Ru(CO)5(ads) on H-precovered Ru(0001) with an H areal density of 7.5 × 10^14 cm⁻², 1.59 nm² surface supercell by RPBE//rev-vdW-DF2 (remark: the same calculation in rev-vdW-DF2 missed its lab check on clean surfaces; a ligand is bound by another atom than usual; it may split as it lands; an adsorbed state may be short-lived) -> shift in adsorption energy vs. the clean surface (positive if weaker) 0.28 eV